Q: What does DFT-LDA give for Ni8PI (#81) (lattice fixed to that of Pd8PI)?
A: The density of states within about 0.2 eV of the Fermi level is 1.606 states/eV per atom, the spin polarisation near the Fermi level is -54.49 % and the largest spin moment on one atom is 0.425 μB.

Q: What does GGA-PBE give for Pt2GeSi (#26) (+4.5% [100]/[001] shear strain)?
A: The density of states within about 0.2 eV of the Fermi level is 0.251 states/eV per atom, the energy relative to the unstrained cell is 5.004 meV/atom and the shear stress is 2.207 GPa.

Task: estimate the GGA-PBEsol result for Ni2ZnPb (#225) (lattice fixed to that of Ni2ZnGe).
Answer: density of states within about 0.2 eV of the Fermi level 0.373 states/eV per atom, mean Fermi velocity 8.204 10⁵ m/s, shear modulus (Hill average) 60.35 GPa, Young's modulus (Hill average) 170.4 GPa, elastic constant C11 353.2 GPa and elastic constant C12 307.7 GPa

Task: estimate the GGA-PBE result for Ag2AuSn (P3m1) (remark: doubtful).
Answer: density of states within about 0.2 eV of the Fermi level 0.302 states/eV per atom and mean Fermi velocity 11.10 10⁵ m/s

Q: What does r2SCAN meta-GGA give for CaLaCo2O6 (Fm-3m)?
A: The density of states within about 0.2 eV of the Fermi level is 0.810 states/eV per atom, the spin polarisation near the Fermi level is -81.52 % and the largest spin moment on one atom is 1.809 μB.

Q: What does WC give for cubic perovskite CaMoO3?
A: The density of states within about 0.2 eV of the Fermi level is 0.366 states/eV per atom.

Q: What does PBE+D3 give for Mg3Li2Au (#164)?
A: The density of states within about 0.2 eV of the Fermi level is 0.338 states/eV per atom.

Task: estimate the DFT-LDA result for VNbCB (#160) (remark: doubtful: the average over energy may be far from the value at the Fermi level itself, and can even change the other way).
Answer: density of states within about 0.2 eV of the Fermi level 0.458 states/eV per atom

Task: estimate the GGA-PBEsol result for CaCu5-type SrCu5 (#191) ((0001) plane strained biaxially by +4.5%).
Answer: density of states within about 0.2 eV of the Fermi level 0.422 states/eV per atom

Task: estimate the r2SCAN meta-GGA result for AuCd-type MoIr (uniaxial [010] strain of +2%, laterally clamped).
Answer: density of states within about 0.2 eV of the Fermi level 0.673 states/eV per atom, mean Fermi velocity 5.722 10⁵ m/s, energy relative to the unstrained cell 11.01 meV/atom and uniaxial stress, positive in tension 11.63 GPa

Task: estimate the r2SCAN+rVV10 result for PtPdSi2 (#11) (-3% biaxial strain parallel to (001), zero out-of-plane strain).
Answer: density of states within about 0.2 eV of the Fermi level 0.215 states/eV per atom

Q: What does WC give for PdPb2 (#140)?
A: The density of states within about 0.2 eV of the Fermi level is 0.504 states/eV per atom.

Q: What does r2SCAN meta-GGA give for PbTiS3 (#221) (at 6 gigapascals)?
A: The density of states within about 0.2 eV of the Fermi level is 0.220 states/eV per atom.

Task: estimate the GGA-PBE result for WTiO4 (#65) ((001) plane strained biaxially by +0.75%).
Answer: density of states within about 0.2 eV of the Fermi level 0.628 states/eV per atom, energy relative to the unstrained cell 1.485 meV/atom and mean in-plane stress, positive in tension 2.985 GPa

Task: estimate the r2SCAN meta-GGA result for Ta2W3CN4 (#187) ((11-20) plane strained biaxially by -2%).
Answer: density of states within about 0.2 eV of the Fermi level 0.381 states/eV per atom and mean in-plane stress, positive in tension -16.25 GPa

Q: What does GGA-PBEsol give for TiTaRu2 (#123)?
A: The density of states within about 0.2 eV of the Fermi level is 0.778 states/eV per atom, the mean Fermi velocity is 3.469 10⁵ m/s, the shear modulus (Hill average) is 85.48 GPa, the Young's modulus (Hill average) is 230.3 GPa, the elastic constant C11 is 376.1 GPa and the elastic constant C12 is 154.8 GPa.

Q: What does GFN1-xTB (tight binding) give for NbWSSe3 (P3m1) (+1% biaxial strain in the (0001) plane, other dimensions held)?
A: The density of states within about 0.2 eV of the Fermi level is 0.786 states/eV per atom, the energy relative to the unstrained cell is 1.605 meV/atom and the mean in-plane stress, positive in tension is 1.506 GPa.

Task: estimate the GGA-PBEsol result for CoInSn2 (#187) (remark: doubtful).
Answer: density of states within about 0.2 eV of the Fermi level 0.739 states/eV per atom

Q: What does rev-vdW-DF2 give for cobalt aluminide (#166)?
A: The density of states within about 0.2 eV of the Fermi level is 0.890 states/eV per atom, the mean Fermi velocity is 3.534 10⁵ m/s, the spin polarisation near the Fermi level is -23.48 %, the largest spin moment on one atom is 0.617 μB and the energy relative to the Cm structure is 132.4 meV/atom.

Q: What does GGA-PBEsol give for Cd2AsH (P4/mmm)?
A: The density of states within about 0.2 eV of the Fermi level is 0.249 states/eV per atom, the mean Fermi velocity is 7.854 10⁵ m/s, the shear modulus (Hill average) is 13.17 GPa, the Young's modulus (Hill average) is 37.18 GPa, the elastic constant C11 is 84.48 GPa and the elastic constant C12 is 77.96 GPa.

Q: What does GGA-PBE give for CuZn3Sn2 (#25)?
A: The density of states within about 0.2 eV of the Fermi level is 0.319 states/eV per atom.

Task: estimate the GGA-PBEsol result for SiGe (#119).
Answer: density of states within about 0.2 eV of the Fermi level 0.363 states/eV per atom

Task: estimate the AM05 result for ThSbTe (#129).
Answer: density of states within about 0.2 eV of the Fermi level 0.493 states/eV per atom

Task: estimate the r2SCAN meta-GGA result for SnCdS2 (P4/mmm).
Answer: density of states within about 0.2 eV of the Fermi level 0.148 states/eV per atom